## polar orthorhombic ZrO2 (Pca2₁) with N on 3.12% of anion sites, charge-compensated by vacancies on 1.56% of O sites, Zr32O61N2 supercell of a (001) film at -2% biaxial strain, uniform switching path where polar and spacer layers trade places in function
r²SCAN+rVV10 results
remark: this method missed its lab check; real films switch at far lower fields
intrinsic coercive field for forward switching, from the steepest slope of the energy path: 10.2 MV/cm
E_c,int from the path's maximum slope, backward direction: 6.1 MV/cm

## ZrO2:(La,Cl) in the polar Pca2₁ phase, 3.12% cation-site La and 1.56% anion-site Cl, stress-free, single Zr31LaO63Cl special quasirandom structure, collective polarization reversal through the Pbcm intermediate with oxygen crossing the cation planes
DFT (r2SCAN) results
remark: the same calculation in r2SCAN+rVV10 missed its lab check; real films switch at far lower fields
intrinsic coercive field for forward switching, from the steepest slope of the energy path: 14.6 MV/cm
E_c,int from the path's maximum slope, backward direction: 13.5 MV/cm

## lanthanum-doped ZrO2 in the polar Pca2_1 phase, La on 6.25% of cation sites with compensating V_O on 1.56% of O sites, (001) epitaxial film, biaxial strain of -2%, alloy modelled by one Zr30La2O63 SQS, spatially uniform switching by oxygen transit through the metal planes, via Pbcm
DFT (LDA) results
remark: the same calculation in r2SCAN+rVV10 missed its lab check; real films switch at far lower fields
intrinsic coercive field for forward switching, from the steepest slope of the energy path: 16.5 MV/cm
E_c,int from the path's maximum slope, backward direction: 14.5 MV/cm

## lanthanum-doped HfO2 in the polar Pca2_1 phase, La on 6.25% of cation sites with compensating V_O on 1.56% of O sites, (111) thin film, in-plane biaxial strain -2%, one Hf30La2O63 quasirandom supercell, homogeneous ferroelectric switching along the polar/spacer layer-exchange path
DFT (LDA) results
remark: the same calculation in r2SCAN+rVV10 missed its lab check; real films switch at far lower fields
intrinsic coercive field for forward switching, from the steepest slope of the energy path: 7.6 MV/cm
E_c,int from the path's maximum slope, backward direction: 7.1 MV/cm

## barium-doped ZrO2 in the polar Pca2_1 phase, Ba on 6.25% of cation sites with compensating V_O on 3.12% of O sites, (001) epitaxial film, biaxial strain of +2%, alloy modelled by one Zr30Ba2O62 SQS, spatially uniform switching by oxygen transit through the metal planes, via Pbcm
DFT (LDA) results
remark: the same calculation in r2SCAN+rVV10 missed its lab check; real films switch at far lower fields
intrinsic coercive field for forward switching, from the steepest slope of the energy path: 14.6 MV/cm
E_c,int from the path's maximum slope, backward direction: 14.7 MV/cm

## polar orthorhombic Hf0.5Zr0.5O2 with Sn substituting for 6.25% of the cations, (111) epitaxial film, biaxial strain of +2%, alloy modelled by one Hf15Zr15Sn2O64 SQS, spatially uniform switching by oxygen transit through the metal planes, via Pbcm
r²SCAN+rVV10 results
remark: this method missed its lab check; real films switch at far lower fields
intrinsic coercive field for forward switching, from the steepest slope of the energy path: 15.4 MV/cm
E_c,int from the path's maximum slope, backward direction: 16.1 MV/cm

## wurtzite GaN co-doped with Sr (4.17% of cation sites) and Ti (4.17% of cation sites), zero external stress, single Ga44Sr2Ti2N48 SQS cell, concerted ferroelectric switching via layered hexagonal geometry
DFT (PBEsol) results
remark: the same calculation in r2SCAN+rVV10 missed its lab check; real films switch at far lower fields
intrinsic coercive field for forward switching, from the steepest slope of the energy path: 36.6 MV/cm
E_c,int from the path's maximum slope, backward direction: 36.8 MV/cm

## w-Al0.67Sc0.33N:(Si,C) with Si substituting 8.33% of cations and C substituting 8.33% of anions, zero external stress, single Al28Sc16Si4C4N44 SQS cell, concerted ferroelectric switching via layered hexagonal geometry
r²SCAN+rVV10 results
remark: this method missed its lab check; real films switch at far lower fields
intrinsic coercive field for forward switching, from the steepest slope of the energy path: 15.5 MV/cm
E_c,int from the path's maximum slope, backward direction: 15.0 MV/cm

## wurtzite GaN co-doped with Be (16.7% of cation sites) and Ge (16.7% of cation sites), zero external stress, single Ga32Be8Ge8N48 SQS cell, concerted ferroelectric switching via layered hexagonal geometry
r²SCAN+rVV10 results
remark: this method missed its lab check; real films switch at far lower fields
intrinsic coercive field for forward switching, from the steepest slope of the energy path: 38.2 MV/cm
E_c,int from the path's maximum slope, backward direction: 38.7 MV/cm

## polar orthorhombic (Pca21) Hf0.5Zr0.5O2, (101) film at -2% biaxial strain, one quasi-random Hf16Zr16O64 cell, uniform polarization reversal with oxygen crossing the cation planes, through Pbcm
DFT (PBEsol) results
remark: the same calculation in r2SCAN+rVV10 missed its lab check; real films switch at far lower fields
intrinsic coercive field for forward switching, from the steepest slope of the energy path: 14.5 MV/cm
E_c,int from the path's maximum slope, backward direction: 14.5 MV/cm

## wurtzite AlN co-doped with Li (12.5% of cation sites) and P (12.5% of cation sites), zero external stress, single Al36Li6P6N48 SQS cell, concerted ferroelectric switching via layered hexagonal geometry
r²SCAN+rVV10 results
remark: this method missed its lab check; real films switch at far lower fields
intrinsic coercive field for forward switching, from the steepest slope of the energy path: 20.7 MV/cm
E_c,int from the path's maximum slope, backward direction: 27.9 MV/cm

## polar orthorhombic (Pca21) ZrO2 with uncompensated vacancies on 3.12% of the O sites, (001) film at +2% biaxial strain, Zr32O62 cell, uniform polarization reversal with oxygen crossing the cation planes, through Pbcm
DFT (PBEsol) results
remark: the same calculation in r2SCAN+rVV10 missed its lab check; real films switch at far lower fields
intrinsic coercive field for forward switching, from the steepest slope of the energy path: 11.7 MV/cm
E_c,int from the path's maximum slope, backward direction: 11.6 MV/cm

## w-GaN:Gd with Gd at 33.3% of cation sites, ε = +2% (biaxial), (0001) film, Ga32Gd16N48 SQS supercell, collective wurtzite-to-wurtzite inversion via the layered-hexagonal geometry
DFT (LDA) results
remark: the same calculation in r2SCAN+rVV10 missed its lab check; real films switch at far lower fields
intrinsic coercive field for forward switching, from the steepest slope of the energy path: 25.0 MV/cm
E_c,int from the path's maximum slope, backward direction: 25.2 MV/cm

## zinc-doped ZrO2 in the polar Pca2_1 phase, Zn on 3.12% of cation sites with compensating V_O on 1.56% of O sites, (001) epitaxial film, biaxial strain of +2%, alloy modelled by one Zr31ZnO63 SQS, spatially uniform switching by oxygen transit through the metal planes, via Pbcm
r²SCAN+rVV10 results
remark: this method missed its lab check; real films switch at far lower fields
intrinsic coercive field for forward switching, from the steepest slope of the energy path: 13.1 MV/cm
E_c,int from the path's maximum slope, backward direction: 13.1 MV/cm

## ferroelectric Pca21-phase ZrO2 with uncompensated V_O (1.56% of O sites), Zr32O63 supercell of a (001) film at -2% biaxial strain, uniform switching path where polar and spacer layers trade places in function
DFT (PBEsol) results
remark: the same calculation in r2SCAN+rVV10 missed its lab check; real films switch at far lower fields
intrinsic coercive field for forward switching, from the steepest slope of the energy path: 10.4 MV/cm
E_c,int from the path's maximum slope, backward direction: 9.1 MV/cm

## magnesium-doped ZrO2 in the polar Pca2_1 phase, Mg on 6.25% of cation sites with compensating V_O on 3.12% of O sites, (001) thin film, in-plane biaxial strain 0%, one Zr30Mg2O62 quasirandom supercell, homogeneous ferroelectric switching along the polar/spacer layer-exchange path
DFT (PBEsol) results
remark: the same calculation in r2SCAN+rVV10 missed its lab check; the polar phase is strongly distorted; real films switch at far lower fields
intrinsic coercive field for forward switching, from the steepest slope of the energy path: 5.1 MV/cm
E_c,int from the path's maximum slope, backward direction: 2.0 MV/cm

## polar orthorhombic (Pca21) ZrO2 with Al on 3.12% of the cation sites and H on 1.56% of the anion sites, stress-free, one quasi-random Zr31AlO63H cell, uniform polarization reversal through the tetragonal structure
r²SCAN+rVV10 results
remark: this method missed its lab check; real films switch at far lower fields
intrinsic coercive field for forward switching, from the steepest slope of the energy path: 9.7 MV/cm
E_c,int from the path's maximum slope, backward direction: 7.2 MV/cm

## wurtzite ZnO:Al with 8.33% cation-site substitution and 4.17% of cation sites vacant for charge compensation, zero external stress, single Zn42Al4O48 SQS cell, concerted ferroelectric switching via layered hexagonal geometry
DFT (r2SCAN) results
remark: the same calculation in r2SCAN+rVV10 missed its lab check; real films switch at far lower fields
intrinsic coercive field for forward switching, from the steepest slope of the energy path: 17.9 MV/cm
E_c,int from the path's maximum slope, backward direction: 17.0 MV/cm

## polar orthorhombic HfO2 with Ti substituting for 6.25% of the cations, Hf30Ti2O64 SQS (one configuration), (111) film strained biaxially by -2%, collective polarization reversal, o-t-o path
r²SCAN+rVV10 results
remark: this method missed its lab check; real films switch at far lower fields
intrinsic coercive field for forward switching, from the steepest slope of the energy path: 13.7 MV/cm
E_c,int from the path's maximum slope, backward direction: 12.0 MV/cm

## polar orthorhombic ZrO2 with Sn substituting for 6.25% of the cations, Zr30Sn2O64 SQS (one configuration), (001) film strained biaxially by 0%, collective polarization reversal, o-t-o path
DFT (r2SCAN) results
remark: the same calculation in r2SCAN+rVV10 missed its lab check; real films switch at far lower fields
intrinsic coercive field for forward switching, from the steepest slope of the energy path: 8.4 MV/cm
E_c,int from the path's maximum slope, backward direction: 11.3 MV/cm

## ZrO2:(La,H) in the polar Pca2₁ phase, 6.25% cation-site La and 3.12% anion-site H, unstressed, a single quasi-random Zr30La2O62H2 supercell, uniform P reversal in which polar and spacer layers trade places
DFT (PBEsol) results
remark: the same calculation in r2SCAN+rVV10 missed its lab check; real films switch at far lower fields
intrinsic coercive field for forward switching, from the steepest slope of the energy path: 9.3 MV/cm
E_c,int from the path's maximum slope, backward direction: 6.9 MV/cm

## ferroelectric Pca21-phase Hf0.5Zr0.5O2 with uncompensated V_O (1.56% of O sites), (111) epitaxial film, biaxial strain of 0%, alloy modelled by one Hf16Zr16O63 SQS, spatially uniform switching by oxygen transit through the metal planes, via Pbcm
DFT (r2SCAN) results
remark: the same calculation in r2SCAN+rVV10 missed its lab check; real films switch at far lower fields
intrinsic coercive field for forward switching, from the steepest slope of the energy path: 16.2 MV/cm
E_c,int from the path's maximum slope, backward direction: 16.4 MV/cm

## magnesium-doped HfO2 in the polar Pca2_1 phase, Mg on 6.25% of cation sites with compensating V_O on 3.12% of O sites, (111) epitaxial film, biaxial strain of 0%, alloy modelled by one Hf30Mg2O62 SQS, spatially uniform switching by oxygen transit through the metal planes, via Pbcm
DFT (LDA) results
remark: the same calculation in r2SCAN+rVV10 missed its lab check; real films switch at far lower fields
intrinsic coercive field for forward switching, from the steepest slope of the energy path: 22.2 MV/cm
E_c,int from the path's maximum slope, backward direction: 18.4 MV/cm

## polar orthorhombic (Pca21) ZrO2 with Ge on 3.12% of the cation sites and Ti on 3.12% of the cation sites, stress-free, one quasi-random Zr30GeTiO64 cell, uniform polarization reversal with the polar and spacer layers swapping roles
DFT (LDA) results
remark: the same calculation in r2SCAN+rVV10 missed its lab check; real films switch at far lower fields
intrinsic coercive field for forward switching, from the steepest slope of the energy path: 7.6 MV/cm
E_c,int from the path's maximum slope, backward direction: 8.4 MV/cm

## magnesium-doped Hf0.5Zr0.5O2 in the polar Pca2_1 phase, Mg on 6.25% of cation sites with compensating V_O on 3.12% of O sites, (001) thin film, in-plane biaxial strain 0%, one Hf15Zr15Mg2O62 quasirandom supercell, homogeneous ferroelectric switching along the polar/spacer layer-exchange path
DFT (r2SCAN) results
remark: the same calculation in r2SCAN+rVV10 missed its lab check; real films switch at far lower fields
intrinsic coercive field for forward switching, from the steepest slope of the energy path: 9.1 MV/cm
E_c,int from the path's maximum slope, backward direction: 3.9 MV/cm

## wurtzite AlN co-doped with Ca (16.7% of cation sites) and Zr (16.7% of cation sites), ε = -2% (biaxial), (0001) film, Al32Ca8Zr8N48 SQS supercell, collective wurtzite-to-wurtzite inversion via the layered-hexagonal geometry
r²SCAN+rVV10 results
remark: this method missed its lab check; real films switch at far lower fields
intrinsic coercive field for forward switching, from the steepest slope of the energy path: 34.5 MV/cm
E_c,int from the path's maximum slope, backward direction: 36.8 MV/cm

## strontium-doped Hf0.5Zr0.5O2 in the polar Pca2_1 phase, Sr on 3.12% of cation sites with compensating V_O on 1.56% of O sites, Zr16Hf15SrO63 SQS (one configuration), (111) film strained biaxially by -2%, collective polarization reversal, o-t-o path
DFT (r2SCAN) results
remark: the same calculation in r2SCAN+rVV10 missed its lab check; the tetragonal structure is distorted; real films switch at far lower fields
intrinsic coercive field for forward switching, from the steepest slope of the energy path: 18.6 MV/cm
E_c,int from the path's maximum slope, backward direction: 8.7 MV/cm

## polar orthorhombic (Pca21) HfO2 with Tb on 6.25% of the cation sites and compensating vacancies on 1.56% of the O sites, stress-free, one quasi-random Hf30Tb2O63 cell, uniform polarization reversal through the tetragonal structure
DFT (r2SCAN) results
remark: the same calculation in r2SCAN+rVV10 missed its lab check; the tetragonal structure is distorted; real films switch at far lower fields
intrinsic coercive field for forward switching, from the steepest slope of the energy path: 15.6 MV/cm
E_c,int from the path's maximum slope, backward direction: 11.8 MV/cm

## erbium-doped ZrO2 in the polar Pca2_1 phase, Er on 6.25% of cation sites with compensating V_O on 1.56% of O sites, (111) thin film, in-plane biaxial strain +2%, one Zr30Er2O63 quasirandom supercell, homogeneous ferroelectric switching along the polar/spacer layer-exchange path
r²SCAN+rVV10 results
remark: this method missed its lab check; real films switch at far lower fields
intrinsic coercive field for forward switching, from the steepest slope of the energy path: 5.0 MV/cm
E_c,int from the path's maximum slope, backward direction: 3.2 MV/cm

## silver-doped Hf0.5Zr0.5O2 in the polar Pca2_1 phase, Ag on 6.25% of cation sites with compensating V_O on 4.69% of O sites, stress-free, single Hf15Zr15Ag2O61 special quasirandom structure, collective polarization reversal through the Pbcm intermediate with oxygen crossing the cation planes
DFT (r2SCAN) results
remark: the same calculation in r2SCAN+rVV10 missed its lab check; real films switch at far lower fields
intrinsic coercive field for forward switching, from the steepest slope of the energy path: 22.3 MV/cm
E_c,int from the path's maximum slope, backward direction: 17.3 MV/cm

## polar orthorhombic (Pca21) ZrO2 with Se on 1.56% of the anion sites, unclamped Zr32O63Se supercell, homogeneous polarization inversion that interconverts the polar and nonpolar layers
DFT (LDA) results
remark: the same calculation in r2SCAN+rVV10 missed its lab check; real films switch at far lower fields
intrinsic coercive field for forward switching, from the steepest slope of the energy path: 11.5 MV/cm
E_c,int from the path's maximum slope, backward direction: 8.2 MV/cm

## gadolinium-doped HfO2 in the polar Pca2_1 phase, Gd on 12.5% of cation sites with compensating V_O on 3.12% of O sites, (111) epitaxial film, biaxial strain of +2%, alloy modelled by one Hf28Gd4O62 SQS, spatially uniform switching by oxygen transit through the metal planes, via Pbcm
r²SCAN+rVV10 results
remark: this method missed its lab check; real films switch at far lower fields
intrinsic coercive field for forward switching, from the steepest slope of the energy path: 22.4 MV/cm
E_c,int from the path's maximum slope, backward direction: 31.4 MV/cm